Computed values

## polar orthorhombic (Pca21) Hf0.5Zr0.5O2 with Ca on 3.12% of the cation sites, compensating vacancies on 1.56% of the O sites and uncompensated vacancies on 3.12% of the O sites, stress-free, one quasi-random Zr16Hf15CaO61 cell, single domain, axis 1 the long one and 3 along the polarization as counted from fluorite
DFT-LDA results
remark: not checked against measurements
piezoelectric modulus d33: -2.9 pm/V
piezoelectric modulus d31: 0.2 pm/V
piezoelectric modulus d32: -2.5 pm/V
piezoelectric modulus d15: 0.3 pm/V
piezoelectric modulus d24: 9.6 pm/V
effective d33,f of a film clamped by its substrate, along c: -3.73 pm/V

## wurtzite AlN alloyed with La at 16.7% of cation sites, with La filling contiguous (0001) planes in turn, fully relaxed Al₄₀La₈N₄₈ supercell, single-domain
r²SCAN+rVV10 results
remark: this method missed its lab check; uncertain, as one strain is very soft
piezoelectric modulus d33: 6.9 pm/V
piezoelectric modulus d31: -3.0 pm/V
piezoelectric modulus d15: -47.4 pm/V

## polar orthorhombic (Pca21) ZrO2 with Sc on 3.12% of the cation sites and Cl on 1.56% of the anion sites, stress-free, one quasi-random Zr31ScO63Cl cell, single domain, axis 1 the long one and 3 along the polarization as counted from fluorite
HSE06 hybrid DFT results
remark: not checked against measurements
piezoelectric modulus d33: -2.1 pm/V
piezoelectric modulus d31: -5.3 pm/V
piezoelectric modulus d32: -2.6 pm/V
piezoelectric modulus d15: -5.1 pm/V
piezoelectric modulus d24: 7.1 pm/V
effective d33,f of a film clamped by its substrate, along c: -4.19 pm/V

## wurtzite Al0.67Sc0.33N with Mg on 8.33% of the cation sites and Si on 8.33% of the cation sites, stress-free, one quasi-random Al24Sc16Si4Mg4N48 cell, single domain
DFT (PBEsol) results
remark: the same calculation in r2SCAN+rVV10 missed its lab check
piezoelectric modulus d33: 37.3 pm/V
piezoelectric modulus d31: -13.1 pm/V
piezoelectric modulus d15: -2.8 pm/V
effective d33,f of a film clamped by its substrate, along c: 17.06 pm/V

## polar orthorhombic (Pca21) Hf0.25Zr0.75O2 with uncompensated vacancies on 6.25% of the O sites, stress-free, one quasi-random Zr24Hf8O60 cell, single domain, axis 1 the long one and 3 along the polarization as counted from fluorite
DFT-LDA results
remark: not checked against measurements
piezoelectric modulus d33: -6.9 pm/V
piezoelectric modulus d31: 0.5 pm/V
piezoelectric modulus d32: -2.4 pm/V
piezoelectric modulus d15: -1.8 pm/V
piezoelectric modulus d24: 8.2 pm/V
effective d33,f of a film clamped by its substrate, along c: -7.64 pm/V

## wurtzite BeO containing 50 at.% zinc relative to total cations, stress-free, Be₂₄Zn₂₄O₄₈ SQS supercell, one configuration, monodomain
DFT-LDA results
remark: not checked against measurements
piezoelectric modulus d33: 5.8 pm/V
piezoelectric modulus d31: -2.8 pm/V
piezoelectric modulus d15: -4.7 pm/V
effective d33,f of a film clamped by its substrate, along c: 3.65 pm/V

## wurtzite Ga₀.₇₅Sc₀.₂₅N containing 12.5 at.% boron relative to total cations, stress-free, Ga₃₀Sc₁₂B₆N₄₈ SQS supercell, one configuration, monodomain
r2SCAN meta-GGA results
remark: the same calculation in r2SCAN+rVV10 missed its lab check
piezoelectric modulus d33: 12.5 pm/V
piezoelectric modulus d31: -4.7 pm/V
piezoelectric modulus d15: -1.9 pm/V
effective d33,f of a film clamped by its substrate, along c: 8.08 pm/V

## wurtzite AlN alloyed with In at 16.7% of cation sites, with In filling contiguous (0001) planes in turn, fully relaxed Al₄₀In₈N₄₈ supercell, single-domain
HSE06 hybrid DFT results
remark: the same calculation in r2SCAN+rVV10 missed its lab check
piezoelectric modulus d33: 4.9 pm/V
piezoelectric modulus d31: -2.2 pm/V
piezoelectric modulus d15: -3.8 pm/V
effective d33,f of a film clamped by its substrate, along c: 3.57 pm/V

## Zn and Ti co-doped wurtzite GaN (16.7% and 16.7% of cation sites, respectively), stress-free, Ga₃₂Zn₈Ti₈N₄₈ SQS supercell, one configuration, monodomain
DFT-LDA results
remark: the same calculation in r2SCAN+rVV10 missed its lab check
piezoelectric modulus d33: 4.9 pm/V
piezoelectric modulus d31: -2.3 pm/V
piezoelectric modulus d15: -3.1 pm/V
effective d33,f of a film clamped by its substrate, along c: 3.23 pm/V

## wurtzite Al₀.₇₅Sc₀.₂₅N with Zn on 6.25% of the cation sites and compensating vacancies on 2.08% of the N sites, stress-free, Al₃₃Sc₁₂Zn₃N₄₇ SQS supercell, one configuration, monodomain
HSE06 hybrid DFT results
remark: the same calculation in r2SCAN+rVV10 missed its lab check
piezoelectric modulus d33: 13.6 pm/V
piezoelectric modulus d31: -5.1 pm/V
piezoelectric modulus d15: -3.1 pm/V
effective d33,f of a film clamped by its substrate, along c: 8.51 pm/V

## B and Y co-doped wurtzite AlN (8.33% and 8.33% of cation sites, respectively), stress-free, Al₄₀B₄Y₄N₄₈ SQS supercell, one configuration, monodomain
r2SCAN meta-GGA results
remark: the same calculation in r2SCAN+rVV10 missed its lab check
piezoelectric modulus d33: 7.1 pm/V
piezoelectric modulus d31: -2.8 pm/V
piezoelectric modulus d15: -3.0 pm/V
effective d33,f of a film clamped by its substrate, along c: 5.11 pm/V

## vacancy-compensated Y-doped Pca2₁ HfO₂, Y on 6.25% of cation sites and vacancies on 1.56% of O sites, zero stress, single Hf₃₀Y₂O₆₃ SQS, single domain, axis 1 ∥ long axis, axis 3 ∥ P (fluorite reference)
DFT-LDA results
remark: not checked against measurements
piezoelectric modulus d33: -2.6 pm/V
piezoelectric modulus d31: -0.8 pm/V
piezoelectric modulus d32: -2.1 pm/V
piezoelectric modulus d15: -1.2 pm/V
piezoelectric modulus d24: 7.6 pm/V
effective d33,f of a film clamped by its substrate, along c: -3.60 pm/V

## Ca and Si co-doped wurtzite Al₀.₆₇Sc₀.₃₃N (8.33% and 8.33% of cation sites, respectively), stress-free, Al₂₄Sc₁₆Si₄Ca₄N₄₈ SQS supercell, one configuration, monodomain
DFT (PBEsol) results
remark: the same calculation in r2SCAN+rVV10 missed its lab check
piezoelectric modulus d33: 37.9 pm/V
piezoelectric modulus d31: -13.3 pm/V
piezoelectric modulus d15: -3.1 pm/V
effective d33,f of a film clamped by its substrate, along c: 17.40 pm/V

## In and Gd co-doped wurtzite AlN (4.17% and 4.17% of cation sites, respectively), stress-free, Al₄₄In₂Gd₂N₄₈ SQS supercell, one configuration, monodomain
DFT (PBEsol) results
remark: the same calculation in r2SCAN+rVV10 missed its lab check
piezoelectric modulus d33: 6.8 pm/V
piezoelectric modulus d31: -2.9 pm/V
piezoelectric modulus d15: -3.7 pm/V
effective d33,f of a film clamped by its substrate, along c: 4.87 pm/V

## Mg and Ti co-doped wurtzite AlN (12.5% and 12.5% of cation sites, respectively), stress-free, Al₃₆Mg₆Ti₆N₄₈ SQS supercell, one configuration, monodomain
HSE06 hybrid DFT results
remark: the same calculation in r2SCAN+rVV10 missed its lab check
piezoelectric modulus d33: 10.3 pm/V
piezoelectric modulus d31: -3.7 pm/V
piezoelectric modulus d15: -2.1 pm/V
effective d33,f of a film clamped by its substrate, along c: 7.04 pm/V

## wurtzite GaN with Mg on 16.7% of the cation sites and Nb on 8.33% of the cation sites, stress-free, one quasi-random Ga36Mg8Nb4N48 cell, single domain
HSE06 hybrid DFT results
remark: the same calculation in r2SCAN+rVV10 missed its lab check
piezoelectric modulus d33: 4.5 pm/V
piezoelectric modulus d31: -1.9 pm/V
piezoelectric modulus d15: -2.9 pm/V
effective d33,f of a film clamped by its substrate, along c: 3.28 pm/V